Computed values

Q: What does rev-vdW-DF2 give for the band of the bend of OH bonded to Si (mixed with the bend of OH bonded to Ga; the lower in wavenumber of 2 such; 2 modes per cell) at the reacting site before the step Ga-O-H* + HfCl4 → Ga-O-HfCl3* + HCl (earlier: GaMe3 binds at O-H and loses Me as CH4, then H2O replaces the grafted group's Me with OH, releasing CH4 (twice)) on OH-terminated α-cristobalite SiO₂(101) with 4.9 single Si-OH groups per nm² (cell area 1.6 nm²) (remark: such values missed their lab check in r2SCAN+rVV10)?
A: The ω_harm (intensity-weighted mean) is 853 1/cm.